Formula & Case & Method & Remark & Result \\
\hline
α-cristobalite SiO2(101) with 4.9 single silanols per nm² & N atom (in C12H34N4Zr; bonded to H, 2 C and Zr; donating an H bond to O) of reacted Zr(NEtMe)4 (turned into C12H34N4Zr (with H2 from the slab, on O)), coverage 0.61 per nm² & r2SCAN ΔSCF on r2SCAN+rVV10 geometries & its lab check passed, but had no case like this; other products may be lower & N 1s BE (vs. E$_{vac}$ of the adsorbate-free surface, one-point calibration to experiment) 404.90 eV \\
(0001) surface of β-Si$_3$N$_4$ with NH$_2$ and NH coverages of 6.0 and 6.0 nm⁻² & surface N atom (bonded to 2 H and Si, and to Si of the adsorbate; level with the adsorbate-free surface's top heavy atom) beside intact adsorbed SiH2I2, surface coverage 0.67 nm⁻² & HSE06 ΔSCF on r2SCAN+rVV10 geometries & its lab check passed, but had no case like this & N 1s BE (vs. E$_{vac}$ of the adsorbate-free surface, one-point calibration to experiment) 403.21 eV; ΔE$_B$(N 1s) relative to the substrate line 2.78 eV \\